Computed values

At the DFT (PBE) level, Al₄SSe₂Te in Cm, #8 shows an average Al-site bond length (first coordination sphere) of 3.301 Å.
According to DFT (PBEsol), ZrCo6Ge3Si3 in P-6m2 (+1% biaxial strain in the (0001) plane) has a calculated band-gap energy of 0.00 eV.